{"formula": "BiSbI5Br", "case": "two-dimensional structure", "xc": "PBE", "remark": "doubtful: the cell and its end members may not have kept one structure", "alloy formation energy referenced to the corresponding BiSbI6 and BiSbBr6 sheets [meV atom⁻¹]": 1.256}